Computed values

Crystal & Space group & System & experiment & Functional & Remark & Result \\
\hline
1T-TiSe$_2$ & - & under 3 GPa pressure & - & MS2 & - & N(E) within ~0.2 eV of E$_F$ 0.252 states/eV per atom; average Fermi velocity 3.763 10⁵ m/s \\
HfTiSe2Te2 & P3m1 & -1.5% biaxial strain in the (0001) plane, other dimensions held & - & r2SCAN meta-GGA & - & N(E) within ~0.2 eV of E$_F$ 0.249 states/eV per atom \\
Sc$_3$RuIr$_2$P$_3$ & Amm2 & (010) plane strained biaxially by -1% & - & DFT (PBEsol) & - & N(E) within ~0.2 eV of E$_F$ 0.511 states/eV per atom; E$_{strained}$ − E$_{unstrained}$ 3.721 meV/atom; direction-averaged in-plane stress σ$_{ip}$ (positive for tension) -3.939 GPa \\
hexagonal Ni$_2$Si & - & - & - & DFT (PBE) & - & N(E) within ~0.2 eV of E$_F$ 0.559 states/eV per atom \\
PdSe & Fm-3m & - & - & WC & - & N(E) within ~0.2 eV of E$_F$ 0.579 states/eV per atom; average Fermi velocity 9.390 10⁵ m/s; arithmetic mean of the Voigt and Reuss shear moduli 26.13 GPa; Hill-averaged Young's modulus 73.38 GPa; stiffness matrix element C11 248.5 GPa; stiffness matrix element C12 67.52 GPa \\
ordered Ta$_{0.5}$Nb$_{0.5}$N & Pmma & - & - & PW91 & - & N(E) within ~0.2 eV of E$_F$ 0.183 states/eV per atom \\
Mo$_2$Ru$_3$Co & Cm & uniaxial strain ε = +0.8% along [010] & - & DFT (PBE) & - & N(E) within ~0.2 eV of E$_F$ 1.053 states/eV per atom; E$_{strained}$ − E$_{unstrained}$ 0.864 meV/atom; tension-positive uniaxial stress 2.518 GPa \\
face-centered cubic Au & - & - & - & LAK & doubtful & N(E) within ~0.2 eV of E$_F$ 0.279 states/eV per atom \\
NaLaTi$_2$S$_6$ & P4/mmm & - & - & r2SCAN meta-GGA & - & N(E) within ~0.2 eV of E$_F$ 0.116 states/eV per atom \\
ordered CdS$_{0.25}$Se$_{0.75}$ & Pmm2 & - & - & rev-vdW-DF2 & doubtful & N(E) within ~0.2 eV of E$_F$ 0.066 states/eV per atom \\
Sr$_2$CoMnO$_5$ & P4/mmm & uniaxial strain ε = -1.2% along [001] & - & revPBE & - & N(E) within ~0.2 eV of E$_F$ 0.654 states/eV per atom; spin polarization near the Fermi level -69.83 %; maximum site-projected spin moment 3.179 μ_B; E$_{strained}$ − E$_{unstrained}$ 1.142 meV/atom; tension-positive uniaxial stress -2.489 GPa \\
ordered CrSe$_{0.5}$Te$_{0.5}$ & P4mm & - & - & DFT-LDA & - & N(E) within ~0.2 eV of E$_F$ 0.958 states/eV per atom; average Fermi velocity 2.098 10⁵ m/s; spin polarization near the Fermi level 32.44 %; maximum site-projected spin moment 0.238 μ_B \\
L11 PtCu & R-3m & +2% biaxial strain in the (0001) plane & - & MS2 & - & N(E) within ~0.2 eV of E$_F$ 0.513 states/eV per atom; average Fermi velocity 6.330 10⁵ m/s \\
LiCuH$_2$ & P4/mmm & - & - & PBEsol+D3(BJ) & - & N(E) within ~0.2 eV of E$_F$ 0.066 states/eV per atom \\
D022-TiGa$_3$ & I4/mmm & - & - & LAK & - & N(E) within ~0.2 eV of E$_F$ 0.314 states/eV per atom; average Fermi velocity 6.288 10⁵ m/s \\
Li$_2$NbOsO$_6$ & R3 & - & - & DFT-LDA & - & N(E) within ~0.2 eV of E$_F$ 0.582 states/eV per atom \\
CoNiSn$_4$ & R-3m & - & - & r2SCAN+rVV10 & - & N(E) within ~0.2 eV of E$_F$ 0.302 states/eV per atom \\
ZrSi$_2$CGe$_2$ & P3m1 & - & - & DFT (PBE) & - & N(E) within ~0.2 eV of E$_F$ 0.464 states/eV per atom \\
Fe & Fm-3m & - & Fe (bcc, Im-3m): shear modulus 81.6 GPa; Fe (α, Im-3m): Young's modulus 210 GPa (293 K) & DFT (PBEsol) & - & N(E) within ~0.2 eV of E$_F$ 1.636 states/eV per atom; average Fermi velocity 3.779 10⁵ m/s; spin polarization near the Fermi level -8.25 %; arithmetic mean of the Voigt and Reuss shear moduli 188.6 GPa; Hill-averaged Young's modulus 467.8 GPa; stiffness matrix element C11 454.3 GPa \\
Hg4Sb & R-3m & on the lattice of Hg4As & - & DFT (PBEsol) & - & N(E) within ~0.2 eV of E$_F$ 0.424 states/eV per atom \\
PdNiSi2 & P21/m & +2% biaxial strain in the (001) plane & - & r2SCAN meta-GGA & - & N(E) within ~0.2 eV of E$_F$ 0.288 states/eV per atom \\
Pd4SiGe & P-6m2 & at 9 GPa & - & r2SCAN meta-GGA & - & N(E) within ~0.2 eV of E$_F$ 0.410 states/eV per atom \\
Ge & - & 2D sheet & - & DFT (PBEsol) & - & N(E) within ~0.2 eV of E$_F$ 0.114 states/eV per atom \\
ordered TiGa$_{0.5}$Al$_{0.5}$ & P4/mmm & +4.5% [110] uniaxial strain, lateral dimensions fixed & - & rVV10 & - & N(E) within ~0.2 eV of E$_F$ 0.878 states/eV per atom; average Fermi velocity 3.341 10⁵ m/s \\